Computed values

MnNi4Ga (C2/m) by DFT (r2SCAN) -> field gradient Vzz (Mn) -1.72 ×10²¹ V/m², field gradient's asymmetry (Mn) 0.81, quadrupole coupling size (Mn) 13.8 MHz, highest NQR line (Mn) 3.75 MHz, field gradient Vzz (Ga) -0.92 ×10²¹ V/m², field gradient's asymmetry (Ga) 0.10
LiLuTeS (P3m1) by hybrid DFT (HSE06) -> calculated band gap 2.45 eV
Sr2ScAlSe5 (Cmc21) by r2SCAN+rVV10 shifted to the HSE06 gap -> refractive index at long wavelengths 2.42, electronic permittivity 5.87, refractive index at 589 nm 2.58, birefringence at long wavelengths 0.035, birefringence at 589 nm 0.053, onset of direct absorption at 1 per μm 2.91 eV
Ba2AlAmO5 (P21) by hybrid DFT (HSE06) -> calculated least direct gap 2.72 eV
Li3Ag(NO3)4 (R32) by DFT (r2SCAN) -> electron effective mass 2.70 m_e
CrMoSe4 (P-6m2) by r2SCAN+rVV10 -> mean Bader charge (Cr) 1.14 e, mean Bader charge (Mo) 1.06 e, mean Bader charge (Se) -0.55 e
In2PuO6 (P42/mnm) by r2SCAN+U -> sizes of spin moments (with spin-orbit coupling, Pu) 2.04 μB, net spin moment (with spin-orbit coupling) 1.91 μB per formula unit
FeNi2Pt6 (Fmmm) by DFT (r2SCAN) -> site moments (Fe) 3.46 μB, site moments (Ni) 1.02 μB
ZrPdAu (I4mm) by DFT (r2SCAN) -> colour CIELAB (L*) 74, colour CIELAB (a*) -4, colour CIELAB (b*) 4, colour CIELAB (C*) 6
Zr6GaBi (Pm-3) by DFT (r2SCAN) -> mean Bader charge (Zr) 0.52 e, mean Bader charge (Ga) -1.54 e, mean Bader charge (Bi) -1.55 e
ScTi5Ir6 (Immm) by DFT (r2SCAN) -> states at the Fermi level per eV per atom of its element (Sc 3d) 0.90, states at the Fermi level per eV per atom of its element (Ti 3d) 1.20, states at the Fermi level per eV per atom of its element (Ir 5d) 0.32
URuB4 (Cmmm) by DFT (r2SCAN) -> calculated band gap with spin-orbit coupling 0.00 eV
TiCrNi6 (P-6m2) by DFT (r2SCAN) (remark: metallic, and in good metals electrons carry most of the heat) -> bulk over shear modulus 2.35, longitudinal sound speed 6.18 km/s, transverse sound speed 3.22 km/s, mean sound speed 3.60 km/s, Debye temperature 480 K, minimum lattice thermal conductivity 1.4 W/(m K)
Ca2IrZn2 (Immm) by DFT (r2SCAN) -> formation energy -0.40 eV/atom
Pu(SO4)2 (R3) by r2SCAN+U -> electrons per atom (filled shells, O 2p) 4.8, band centre from the valence band top (filled shells, O 2p) -2.77 eV
Nb4AuC2Se (P-6m2) by DFT (r2SCAN) -> bulk modulus 185 GPa
LiPaBr4 (C2/m) by r2SCAN+rVV10 -> hole mass (along b) 1.4 m_e
LaPdAl (P-62m) by DFT (r2SCAN) -> permittivity at 633 nm (ε1) -0.55, permittivity at 633 nm (ε2) 19
Na2LiAs2 (C2/m) by DFT (r2SCAN) -> electrons per atom (filled shells, As 4s) 1.7, band centre from the Fermi level (filled shells, As 4s) -10.30 eV, electrons per atom (filled shells, As 4p) 4.1, band centre from the Fermi level (filled shells, As 4p) -2.19 eV
CuC10N2H6I4Br2 (P-1) by r2SCAN+rVV10 -> bulk over shear modulus 2.22, longitudinal sound speed 2.43 km/s, transverse sound speed 1.29 km/s, mean sound speed 1.44 km/s, Debye temperature 165 K, minimum lattice thermal conductivity 0.41 W/(m K)
Y2OS (P4/nmm) by DFT (r2SCAN) -> shear modulus 43.7 GPa, Young's modulus 112 GPa, Poisson ratio 0.28, density 4.55 g/cm³, hydrostatic bulk modulus 85.2 GPa, universal anisotropy index 1.6
TlAlBr4 (P2/c) by r2SCAN shifted to the HSE06 gap + SOC -> refractive index at 589 nm (at 31° from c) 1.92, refractive index at 589 nm (along b) 1.96, refractive index at 589 nm (at 14° from a) 1.97
CuSbS3 (R-3) by r2SCAN+rVV10 -> nearest neighbours (Cu–S) 2.21 Å, nearest neighbours (Sb–S) 2.54 Å
Y2RuPt3Al4 (P-4m2) by DFT (r2SCAN) -> nearest neighbours (Pt–Al) 2.44 Å, nearest neighbours (Ru–Al) 2.46 Å, nearest neighbours (Y–Ru) 3.18 Å